r²SCAN gives Zr4TaC4 (I4/m) a K0 of 203 GPa. r²SCAN+rVV10 predicts that CaZr3N4 (I4/mmm) has a ρ of 6.22 g/cm^3, a decomposition energy (negative if stable) of 47 meV per atom, a cohesive energy of 6.81 eV/atom and a DOS at the Fermi level of 0.25 per eV per atom. r²SCAN+D4 predicts that the (20-1) Ta3Te4S2 surface (C2/m) has an E_surf of 0.14 J m⁻². r²SCAN gives the (101) Y2Cu3Ga5 surface (Ibam) a WF of 4.08 eV. r²SCAN predicts that Ca3Mg4Au4 (Immm) has a formation energy per atom of -0.67 eV/atom. r²SCAN predicts that the (0001) surface of Fe4Ti2O9 (P-3) has an E_surf of 0.78 J m⁻². r²SCAN gives Rb2PaF7 (C2/c) a ρ of 5.34 g/cm^3, a decomposition energy (negative if stable) of -20 meV per atom and a cohesive energy of 5.14 eV/atom. r²SCAN+rVV10 predicts that defect chalcopyrite ZnGa2Se4 (I-4) has a mean atomic volume of 23.8 Å³ per atom. r²SCAN+rVV10 gives La2SnSb (Cmcm) a shear modulus of 30 GPa and a Young modulus of 77 GPa. r²SCAN gives the (130) surface of Hf3AlN (Cmcm) an adsorption energy of the undissociated H2 molecule with the r²SCAN meta-GGA of -0.54 eV. r²SCAN+rVV10 predicts that the (031) Sr3Pd2Ga9 surface (Immm) has a WF of 3.30 eV. r²SCAN+rVV10 predicts that BaInBi (P3m1) has a theoretical Eg (direct) of 0.62 eV. HSE06 predicts that CaPbTe2 (P4/mmm) has a theoretical band gap of 1.39 eV. r²SCAN+rVV10 gives PrSn3 (Pm-3m) (remark: 4f moments left out) a total magnetic moment per atom of 0.00 μB/atom. r²SCAN, with HSE06's ε∞ predicts that Mg4Mo2O9 (C2/c) has a frequency of the highest optical mode at the Γ point (LO–TO splitting included) of 832 cm⁻¹. r²SCAN predicts that AcMgGa2 (Pnma) has a ρ of 6.43 g/cm^3, a decomposition energy (negative if stable) of 23 meV per atom, a cohesive energy of 3.30 eV/atom and a DOS at the Fermi level of 0.47 per eV per atom. r²SCAN gives YZr5N4 (C2/m) a shear modulus of 105 GPa and a Young modulus of 263 GPa. r²SCAN0 predicts that Rb16Hg7CrF32 (P4/mmm) has a ρ of 5.09 g/cm^3 and a decomposition energy (negative if stable) of 47 meV per atom. r²SCAN+rVV10 gives Hf10In3Sb3 (P-62m) an elongation of the crystal's equilibrium form of 1, an ECS flatness of 1.023, a percentage of total facet area from the dominant form in the equilibrium morphology of 27 %, a mean surface energy of the equilibrium morphology of 1.80 J m⁻², a 5 nm particle formation energy of -0.128 eV/atom and a sphericity of the equilibrium crystal shape of 0.97. r²SCAN gives BiScSe (P4/nmm) a total magnetic moment per atom of 0.00 μB/atom. r²SCAN gives the (201) PtBiSb surface (P2_13) an E_surf of 0.82 J m⁻². r²SCAN gives SmMnSi2 (Cmcm) a formation energy per atom of -0.66 eV/atom. r²SCAN+rVV10 gives a neutral missing N atom in cubic antiperovskite Ca3BiN (under nitrogen-rich conditions) a defect formation enthalpy ΔHf of 3.30 eV. r²SCAN predicts that Zr2WSi2 (P4/mbm) has a formation energy per atom of -0.77 eV/atom. r²SCAN, without spin-orbit coupling, over all directions gives CaCu2S2 (P-3m1) a me* of 0.24 m_0. HSEsol gives Ag8Al7HfTe16 (I-4) a maximum atomic magnetic moment μ_max of 0.47 μ_B and a magnetization of 0.01 T. r²SCANh predicts that Ag16Cu8SbP7S32 (I-4) has a theoretical band gap with SOC of 1.91 eV, a ρ of 4.61 g/cm^3 and a decomposition energy (negative if stable) of 10 meV per atom. r²SCAN gives U3Co2Ge7 (Cmmm) a formation energy per atom of -0.40 eV/atom. r²SCAN predicts that rocksalt lutetium monosulfide has a shear modulus of 51 GPa and a Young modulus of 133 GPa. r²SCAN predicts that Sc5Se4 (I4/m) has a ρ of 4.29 g/cm^3, a decomposition energy (negative if stable) of 121 meV per atom, a cohesive energy of 4.87 eV/atom and a DOS at the Fermi level of 0.67 per eV per atom. r²SCAN predicts that W3TeO12 (P1) has an electronic contribution to the dielectric constant from r2SCAN of 5.42. r²SCAN gives an interstitial O atom in Hf3Ge2 (P4/mbm) an O binding energy (one added atom) of 4.61 eV, a V(host + one O atom) − V(host) of 1.9 Å^3 and a change in total cell magnetisation on addition of one oxygen atom of 0.00 μ_B.